Calculated properties

(111)-oriented germanium in which every top surface atom carries one H atom, etch step F2(g) → F (on a further Ge) + F (on the site's neighbour Ge and the site's own Ge), with the surface's Ge-Ge (the named bond) parted (the first reaction of F2 near the Ge-Ge back bond of (*Ge)2GeF2; once the site has reacted with 1 HF), 1.25 nm² surface cell
functional: r²SCAN+rVV10
remark: this method missed its lab check on barriers; another bond may react more easily; no saddle was found
activation barrier (from the start of the path): 0.00 eV

α-cristobalite SiO2(101) surface with 4.9 single silanols/nm², etch step (*NH)SiF2(CH3) + H2O(g) → *NH2 + SiF2(CH3)(OH)(g) (H2O breaking the last Si-N back bond), 1.63 nm² surface cell
functional: RPBE//r²SCAN+rVV10
remark: r2SCAN+rVV10 missed its lab check on barriers
activation barrier (from the adsorbed state): 1.32 eV
transition-state energy (relative to the separated reactants): 1.03 eV
reverse barrier (from the adsorbed products): 1.41 eV

adsorbate-free rutile TiO2(110), reaction H2O → OH* + H* (dissociative adsorption), 1.15 nm² surface cell
functional: ωB97M-V//r²SCAN+rVV10
remark: r2SCAN+rVV10 missed its lab check on barriers; sensitive to the slab's thickness
activation barrier (from the adsorbed state): 0.30 eV
transition-state energy (relative to the separated reactants): -0.80 eV
reverse barrier: 0.52 eV

hydroxylated α-Al2O3 (0001) with a bridging OH density of 15.3 nm⁻², reaction O-H* + O-Sn(OH)3* → (O)2Sn(OH)2* + H2O (condensation; following O-H* + SnCl4 → O-SnCl3* + HCl and then O-SnCl3* + H2O → O-SnCl2(OH)* + HCl and then O-SnCl2(OH)* + H2O → O-SnCl(OH)2* + HCl and then O-SnCl(OH)2* + H2O → O-Sn(OH)3* + HCl; the grafted Sn is bonded to one O and two OH of the surface), 1.37 nm² supercell
functional: HSE06-D3(BJ)//r²SCAN+rVV10
remark: not checked against measurements; a higher saddle may lie on the way
activation barrier: 0.62 eV
reverse barrier (from the adsorbed products): 0.21 eV
overall barrier (largest rise from any state to a later one, desorption included): 1.41 eV

dimer-reconstructed Si(100)-(2×1) surface with each dimer atom capped by one Br, etch step (*Si)2SiBr2 → the surface without it + SiBr2(g) (SiBr2 leaving; once the site has reacted with 1 Br2), 1.18 nm² surface cell
functional: rev-vdW-DF2//r²SCAN+rVV10
remark: r2SCAN+rVV10 missed its lab check on barriers; includes the strain of a crowded layer; one ligand starts as a bridge to another atom; other bonds change too
activation barrier: 0.96 eV
reverse barrier (from the adsorbed products): 0.92 eV
overall barrier (largest rise from any state to a later one, desorption included): 0.96 eV

Ge(111) with H termination away from the reaction site, reaction Br* + H* → HBr(g) (recombinative desorption) at two neighbouring top atoms (Ge-Br and Sn-H), 1.25 nm² surface cell
functional: r²SCAN+rVV10
remark: this method missed its lab check on barriers; no saddle was found
activation barrier: 2.16 eV

ZrSiO4 (amorphous), reaction Zr-O + NH3 → Zr-NH2 + H-O of one molecule with one Zr-O bond, one typical site with d(Zr–O) = 2.24 Å, CN(attacked Zr) = 6 O, CN(leaving O) = 1 Si + 2 Zr, angles at O = 106° and 129° to this bond
functional: rev-vdW-DF2 on r²SCAN+rVV10 geometries
remark: barely checked against measurements; a learned potential made the glass; other bonds change too; probably about 0.2 eV too low, to judge by coupled cluster on molecules; the search is unsure in glasses with a metal; includes the molecule's move from another atom, where it may react more easily; the attacked bond doesn't fully break
activation barrier (from the molecule's lowest state beside the bond): 3.47 eV

bare (10-10) surface of wurtzite ZnO, reaction SiH3* → SiH2* + H* (further dissociation; following SiH3(NiPr2) → SiH3* + NiPr2*; the grafted Si is bonded to one O of the surface), 1.34 nm² surface cell
functional: HSE06-D3(BJ)//r²SCAN+rVV10
remark: not checked against measurements
activation barrier: 0.09 eV
reverse barrier: 0.63 eV

a-Si3N4 surface at coverages of 4.3 nm⁻² for NH2 and 4.3 nm⁻² for NH, etch step (*N)3Si(NH2) + HF(g) → (*N)2SiF(NH2) + *NH (HF breaking the Si-N back bond), Si site, reactant r(Si-N) = 1.73, 1.73, 1.79, 1.79 Å, rupture of the 1.79 Å bond, A_cell = 1.16 nm²
functional: rev-vdW-DF2//r²SCAN+rVV10
remark: r2SCAN+rVV10 missed its lab check on barriers; a higher saddle may lie on the way; its edge-sharing tetrahedra may be unusually reactive; one patch of a glass that a learned potential made; one site of one small amorphous model; the surface is metastable, as it has a lower form
activation barrier (from the adsorbed state): 0.86 eV
transition-state energy (relative to the separated reactants): -0.11 eV

otherwise adsorbate-free InN(10-10) surface, reaction OH* → O* + H* (decomposition of an adsorbed fragment; the group's H moves to a surface N atom that is three or more bonds from its site, and its O atom bonds to a surface In atom that is two bonds from its site) at two bonded surface atoms (In-OH and N-H), 1.61 nm² surface cell
functional: r²SCAN+rVV10
remark: this method missed its lab check on barriers
activation barrier: 0.96 eV
reverse barrier: 0.72 eV

hydroxylated m-HfO2(-111) slab carrying 2.3 terminal OH and 2.3 bridging OH groups per square nanometre, reaction OH* + H2O2 → OOH* + H2O (surface group's replacement), 1.31 nm² supercell
functional: RPBE//r²SCAN+rVV10
remark: not checked against measurements; the barrier may be largely the molecule's release from another site; the reference surface relaxed to a lower form; the surface rearranged as it relaxed
activation barrier (from the adsorbed state): 0.26 eV
transition-state energy (relative to the separated reactants): -0.49 eV
reverse barrier (from the adsorbed products): -0.08 eV
overall barrier (largest rise from any state to a later one, desorption included): 0.88 eV

amorphous Si2N2O with surface concentrations [NH2] = 1.7 nm⁻², [OH] = 3.4 nm⁻² and [NH] = 3.4 nm⁻², etch step (*N)(*O)2Si(OH) + H2O(g) → (*O)2Si(OH)2 + *NH (H2O breaking the Si-N back bond), at the Si atom initially coordinated to three O at 1.62, 1.63 and 1.63 Å and one N at 1.71 Å, breaking the 1.71 Å bond, 1.18 nm² supercell
functional: RPBE//r²SCAN+rVV10
remark: r2SCAN+rVV10 missed its lab check on barriers; a higher saddle may lie on the way; its edge-sharing tetrahedra may be unusually reactive; one patch of a glass that a learned potential made; one site of one small amorphous model; the surface is metastable, as it has a lower form
activation barrier (from the adsorbed state): 1.67 eV
transition-state energy (relative to the separated reactants): 1.24 eV
reverse barrier: 0.79 eV

Si0.5Ge0.5(100)(2×1) with two Cl per dimer (one on each atom), etch step H(g) → H (on the site's neighbour Ge), with the surface's Si-Ge parted (the first reaction of H• near the Si-Ge back bond of (*Ge)2SiCl2; once the site has reacted with 1 Cl2), near the site: one Ge that starts bonded to Si at 2.37, Si at 2.39, Si at 2.42 and Ge at 2.47 Å, 1.22 nm² cell
functional: rev-vdW-DF2//r²SCAN+rVV10
remark: r2SCAN+rVV10 missed its lab check on barriers; another bond may react more easily; includes the strain of a crowded layer; one random arrangement of the alloy; semilocal DFT tends to lower or remove radicals' barriers; the saddle may be that of another motion
activation barrier (from the adsorbed state): 0.03 eV
transition-state energy (relative to the separated reactants): -0.03 eV
reverse barrier: 1.17 eV
overall barrier (largest rise from any state to a later one): 0.03 eV

fluorinated bixbyite In2O3(111), F areal density 3.4 × 10¹⁴ cm⁻², ligand transfer F* + HI → I* + HF, which hands I to a top In atom (originally bonded to 3 O and 3 F), 1.78 nm² surface cell
functional: RPBE//r²SCAN+rVV10
remark: r2SCAN+rVV10 missed its lab check on barriers; the reagent may bind far more strongly at the surface's O
activation barrier (from the adsorbed state): 0.68 eV
overall barrier (largest rise from any state to a later one, desorption included): 0.83 eV

alpha-AlF3 (01-12), 6-fold coordinated site, ligand transfer F* + SiBr4 → Br* + SiFBr3, which hands Br to a top Al atom (originally bonded to 6 F), 1.92 nm² surface cell
functional: ωB97M-V//r²SCAN+rVV10
remark: r2SCAN+rVV10 missed its lab check on barriers; the saddle may be that of another motion
activation barrier (from an intermediate): 0.33 eV
transition-state energy (relative to the separated reactants): -0.46 eV
reverse barrier (from the adsorbed products): 0.38 eV

otherwise H-covered 3C-SiC(001)-2×1, reaction H(g) + SiH2Cl* → SiH2* + HCl(g) (abstraction by a radical) at a surface Si atom, neighbouring Si atom carrying H, lateral cell area 1.52 nm²
functional: r²SCAN+rVV10
remark: this method missed its lab check on barriers
activation barrier (from the adsorbed state): 0.45 eV
transition-state energy (relative to the separated reactants): 0.36 eV
reverse barrier (from the adsorbed products): 0.44 eV
overall barrier (largest rise from any state to a later one, desorption included): 0.45 eV

(NH2 + H)/AlN(10-10) at a coverage of one NH2 on each surface Al and one H on each surface N, reaction N-AlEt2* + NH2 → N-AlEt(CH2CH2)* + NH3 (hydrogen abstraction by a radical; following N-H* + AlEt3 → N-AlEt2* + C2H6; the grafted Al is bonded to one N and one NH2 of the surface), 0.93 nm² supercell
functional: rev-vdW-DF2//r²SCAN+rVV10
remark: not checked against measurements
activation barrier (from the adsorbed state): 0.15 eV
transition-state energy (relative to the separated reactants): -0.27 eV
reverse barrier (from the adsorbed products): 0.86 eV
overall barrier (largest rise from any state to a later one, desorption included): 0.40 eV

bare Ir(111) surface, reaction Cu(acac)2 → Cu(acac)* + acac* (dissociative adsorption), 1.02 nm² surface cell
functional: RPBE//r²SCAN+rVV10
remark: r2SCAN+rVV10 missed its lab check on barriers; a higher saddle may lie on the way; a lower path may exist; crowded by its periodic images; the saddle covers only a later part of the step
activation barrier (from the adsorbed state): -0.14 eV

SnF4(001), ligand transfer F* + TiCl4 → Cl* + TiFCl3, which hands Cl to a top Sn atom (originally bonded to 6 F; already with 2 Cl in place of as many F), 1.65 nm² surface cell
functional: HSE06-D3(BJ)//r²SCAN+rVV10
remark: r2SCAN+rVV10 missed its lab check on barriers; a higher saddle may lie on the way; a lower path may exist
activation barrier (from the adsorbed state): 0.92 eV
transition-state energy (relative to the separated reactants): 0.48 eV
reverse barrier (from the adsorbed products): 0.48 eV
overall barrier (largest rise from any state to a later one, desorption included): 0.92 eV

clean RuO2(110), reaction NH3 → NH2* + H* (dissociative adsorption), 1.18 nm² surface cell
functional: r²SCAN+rVV10
remark: this method missed its lab check on barriers; r2SCAN+rVV10's magnetism here may be an artefact
activation barrier (from the adsorbed state): 0.60 eV
transition-state energy (relative to the separated reactants): -1.34 eV
reverse barrier: 0.05 eV

amorphous Ta2O5 with 4.7 OH per nm², etch step *Ta + *OH + HCl(g) → *Ta-Cl + H2O(g) (HCl turning OH into H2O), 1.27 nm² cell
functional: rev-vdW-DF2//r²SCAN+rVV10
remark: not checked against measurements; a barrierless path may exist; a higher saddle may lie on the way; one patch of a glass that a learned potential made; the saddle covers only a later part of the step; the surface is metastable, as it has a lower form
activation barrier (from the start of the path): 0.37 eV
transition-state energy (relative to the separated reactants): -0.43 eV

otherwise adsorbate-free InP(110) surface, reaction AsHC(CH3)3* → AsH* + H* + CH2C(CH3)2(g) (β-hydride elimination; the group's β H atom goes to a surface P atom that is bonded to its site) at two bonded surface atoms (In-AsHC(CH3)3 and P-H), 1.47 nm² surface cell
functional: HSE06-D3(BJ)//r²SCAN+rVV10
remark: not checked against measurements; a lower path may exist
activation barrier: 2.86 eV
reverse barrier (from the adsorbed products): 1.20 eV

hydroxylated hexagonal La2O3(0001) with a surface OH concentration of 10.0 × 10¹⁴ cm⁻², reaction O-H* + O-TiCl3* → (O)2TiCl2* + HCl (later ligand exchange; following O-H* + TiCl4 → O-TiCl3* + HCl; the grafted Ti is bonded to one O and two OH of the surface), 1.20 nm² surface cell
functional: r²SCAN+rVV10
remark: this method missed its lab check on barriers; no saddle was found
activation barrier: 1.53 eV

bare Au(111), etch step HCl(g) → Cl (on 3 Au) + H (on 1 Au) (HCl breaking its H-Cl bond), 1.16 nm² cell
functional: rev-vdW-DF2//r²SCAN+rVV10
remark: not checked against measurements
activation barrier (from the adsorbed state): 0.61 eV
transition-state energy (relative to the separated reactants): 0.42 eV
reverse barrier: 0.28 eV
overall barrier (largest rise from any state to a later one): 0.61 eV

H12Si108 model of a-Si:H with 10% H, reaction Si-H + CH3OH → Si-OCH3 + H2 of one molecule with one Si-H bond, for a typical Si–H bond of 1.5 Å, d(Si–H) = 1.50 Å and d(Si–Si) = 2.38, 2.39, 2.41 Å at the attacked Si, departing H coordinated to 1 Si
functional: rev-vdW-DF2 on r²SCAN+rVV10 geometries
remark: barely checked against measurements; a learned potential made the glass; probably about 0.2 eV too low, to judge by coupled cluster on molecules
activation barrier (from the molecule's lowest state beside the bond): 2.37 eV

clean GaSb(110), etch step (*Sb)2GaF → the surface without it + GaF(g) (GaF leaving; once the site has reacted with 1 HF), 1.58 nm² surface cell
functional: r²SCAN+rVV10
remark: not checked against measurements; a lower path may exist; it's only for a move to another site; the saddle may be that of another motion
activation barrier: 1.67 eV
reverse barrier (from the adsorbed products): 1.05 eV
overall barrier (largest rise from any state to a later one, desorption included): 1.70 eV

zinc blende ZnS(110), unpassivated, etch step SF6(g) → F and SF5, at the surface (SF6 breaking its S-F bond), 1.22 nm² surface cell
functional: rev-vdW-DF2//r²SCAN+rVV10
remark: not checked against measurements; a lower path may exist; no saddle was found; other bonds change too
activation barrier (from the adsorbed state): 1.10 eV
overall barrier (largest rise from any state to a later one): 1.10 eV

bare Ni(111) surface, etch step CHF3(g) → CHF2 (on 1 Ni) + F (on 3 Ni) (CHF3 breaking its C-F bond), 0.83 nm² surface cell
functional: RPBE//r²SCAN+rVV10
remark: not checked against measurements
activation barrier (from the adsorbed state): 1.74 eV
transition-state energy (relative to the separated reactants): 1.97 eV
reverse barrier: 1.22 eV
overall barrier (largest rise from any state to a later one): 1.97 eV

bare Re(0001) surface, reaction H2O → OH* + H* (dissociative adsorption), 1.05 nm² surface cell
functional: r²SCAN+rVV10
remark: this method missed its lab check on barriers
activation barrier (from the adsorbed state): 0.78 eV
transition-state energy (relative to the separated reactants): 0.07 eV
reverse barrier: 1.86 eV

fluorinated bixbyite Y2O3(111), with 3.1 F per nm², ligand transfer F* + Al(CH3)3 → CH3* + AlF(CH3)2, which hands CH3 to a top Y atom (originally bonded to 3 O and 3 F), 1.94 nm² cell
functional: RPBE//r²SCAN+rVV10
remark: r2SCAN+rVV10 missed its lab check on barriers; a higher saddle may lie on the way; a lower path may exist; the barrier may be largely the molecule's release from another site; the reagent may bind far more strongly at the surface's O; the saddle may be that of another motion
activation barrier (from the adsorbed state): 1.85 eV
overall barrier (largest rise from any state to a later one, desorption included): 1.85 eV

bare rutile SnO2(110), ligand transfer O* + TiF4 → O-TiF3* + F*, which hands F to a top Sn atom (originally bonded to 5 O), 1.29 nm² cell
functional: HSE06-D3(BJ)//r²SCAN+rVV10
remark: not checked against measurements; a higher saddle may lie on the way; sensitive to the slab's thickness; the saddle may be that of another motion
activation barrier (from the adsorbed state): 0.28 eV
transition-state energy (relative to the separated reactants): -1.92 eV
reverse barrier: 0.21 eV
overall barrier (largest rise from any state to a later one): 0.28 eV